DFT results

When an isolated pair of neutral Zr and Rh atoms (lowest electronic state found, head-on collision, by centre-of-mass energy) is calculated with scalar-relativistic CCSD(T) (remark: not checked against measurements), the minimum interatomic separation R_min in a collision at 1 eV is 1.633 angstrom, the minimum interatomic separation R_min in a collision at 3 eV is 1.589 angstrom, the minimum interatomic separation R_min in a collision at 10 eV is 1.486 angstrom, the minimum interatomic separation R_min in a collision at 30 eV is 1.332 angstrom, the minimum interatomic separation R_min in a collision at 100 eV is 1.115 angstrom and the minimum interatomic separation R_min in a collision at 300 eV is 0.905 angstrom.
When an isolated pair of neutral Nb and Te atoms (lowest electronic state found, head-on collision, by centre-of-mass energy) is calculated with scalar-relativistic CCSD(T) (remark: not checked against measurements), the minimum interatomic separation R_min in a collision at 1 eV is 1.957 angstrom, the minimum interatomic separation R_min in a collision at 3 eV is 1.893 angstrom, the minimum interatomic separation R_min in a collision at 10 eV is 1.746 angstrom, the minimum interatomic separation R_min in a collision at 30 eV is 1.533 angstrom, the minimum interatomic separation R_min in a collision at 100 eV is 1.236 angstrom and the minimum interatomic separation R_min in a collision at 300 eV is 0.960 angstrom.
We ran scalar-relativistic r2SCAN on the titanium–cobalt neutral-atom pair in isolation (lowest electronic state found, head-on collision, vs. center-of-mass energy) (remark: not checked against measurements; r2SCAN's free Ti atom has a configuration that isn't the lowest in CCSD(T); r2SCAN's free Co atom has a configuration that isn't the lowest in CCSD(T)) and found that its minimum interatomic separation R_min in a collision at 1 eV is 1.414 angstrom, its minimum interatomic separation R_min in a collision at 3 eV is 1.358 angstrom, its minimum interatomic separation R_min in a collision at 10 eV is 1.244 angstrom, its minimum interatomic separation R_min in a collision at 30 eV is 1.091 angstrom and its minimum interatomic separation R_min in a collision at 100 eV is 0.883 angstrom.
We ran scalar-relativistic Hartree-Fock on the silver–indium neutral-atom pair in isolation (lowest electronic state found, head-on collision, vs. center-of-mass energy) (remark: not checked against measurements) and found that its minimum interatomic separation R_min in a collision at 1000 eV is 0.714 angstrom and its minimum interatomic separation R_min in a collision at 3000 eV is 0.516 angstrom.
When an isolated pair of neutral O and Ge atoms (lowest electronic state found, head-on collision, by centre-of-mass energy) is calculated with scalar-relativistic r2SCAN (remark: not checked against measurements), the minimum interatomic separation R_min in a collision at 1 eV is 1.240 angstrom, the minimum interatomic separation R_min in a collision at 3 eV is 1.209 angstrom, the minimum interatomic separation R_min in a collision at 10 eV is 1.131 angstrom, the minimum interatomic separation R_min in a collision at 30 eV is 1.004 angstrom, the minimum interatomic separation R_min in a collision at 100 eV is 0.805 angstrom and the minimum interatomic separation R_min in a collision at 300 eV is 0.591 angstrom.
When an isolated pair of neutral Al and S atoms (lowest electronic state found, head-on collision, by centre-of-mass energy) is calculated with scalar-relativistic LDA (remark: not checked against measurements), the minimum interatomic separation R_min in a collision at 1000 eV is 0.402 angstrom and the minimum interatomic separation R_min in a collision at 3000 eV is 0.2433 angstrom.
When the lithium–potassium neutral-atom pair in isolation (lowest electronic state found, head-on collision, vs. center-of-mass energy) is calculated with scalar-relativistic Hartree-Fock (remark: not checked against measurements), the minimum interatomic separation R_min in a collision at 1 eV is 2.354 angstrom, the minimum interatomic separation R_min in a collision at 3 eV is 1.768 angstrom, the minimum interatomic separation R_min in a collision at 10 eV is 1.299 angstrom, the minimum interatomic separation R_min in a collision at 30 eV is 0.983 angstrom, the minimum interatomic separation R_min in a collision at 100 eV is 0.644 angstrom and the minimum interatomic separation R_min in a collision at 300 eV is 0.4192 angstrom.
We ran scalar-relativistic r2SCAN on the hydrogen–aluminum neutral-atom pair in isolation (lowest electronic state found, head-on collision, vs. center-of-mass energy) (remark: not checked against measurements) and found that its minimum interatomic separation R_min in a collision at 1 eV is 1.083 angstrom, its minimum interatomic separation R_min in a collision at 3 eV is 1.004 angstrom, its minimum interatomic separation R_min in a collision at 10 eV is 0.840 angstrom, its minimum interatomic separation R_min in a collision at 30 eV is 0.622 angstrom, its minimum interatomic separation R_min in a collision at 100 eV is 0.3639 angstrom and its minimum interatomic separation R_min in a collision at 300 eV is 0.212 angstrom.
When the beryllium–platinum neutral-atom pair in isolation (lowest electronic state found, head-on collision, vs. center-of-mass energy) is calculated with scalar-relativistic PBE0 (remark: not checked against measurements; lacks spin-orbit coupling, which matters here), the minimum interatomic separation R_min in a collision at 1 eV is 1.414 angstrom, the minimum interatomic separation R_min in a collision at 3 eV is 1.351 angstrom, the minimum interatomic separation R_min in a collision at 10 eV is 1.214 angstrom, the minimum interatomic separation R_min in a collision at 30 eV is 1.032 angstrom and the minimum interatomic separation R_min in a collision at 100 eV is 0.799 angstrom.
We ran scalar-relativistic CCSD(T) on the molybdenum–antimony neutral-atom pair in isolation (lowest electronic state found, head-on collision, vs. center-of-mass energy) (remark: not checked against measurements) and found that its minimum interatomic separation R_min in a collision at 1 eV is 2.028 angstrom, its minimum interatomic separation R_min in a collision at 3 eV is 1.934 angstrom, its minimum interatomic separation R_min in a collision at 100 eV is 1.225 angstrom, its minimum interatomic separation R_min in a collision at 300 eV is 0.954 angstrom, its minimum interatomic separation R_min in a collision at 1000 eV is 0.705 angstrom and its minimum interatomic separation R_min in a collision at 3000 eV is 0.504 angstrom.
When the chromium–rhenium neutral-atom pair in isolation (lowest electronic state found, head-on collision, vs. center-of-mass energy) is calculated with scalar-relativistic r2SCAN (remark: not checked against measurements), the minimum interatomic separation R_min in a collision at 300 eV is 0.840 angstrom, the minimum interatomic separation R_min in a collision at 1000 eV is 0.633 angstrom and the minimum interatomic separation R_min in a collision at 3000 eV is 0.4565 angstrom.
When the boron–argon neutral-atom pair in isolation (lowest electronic state found, head-on collision, vs. center-of-mass energy) is calculated with scalar-relativistic PBE0 (remark: not checked against measurements), the minimum interatomic separation R_min in a collision at 1000 eV is 0.2952 angstrom and the minimum interatomic separation R_min in a collision at 3000 eV is 0.167 angstrom.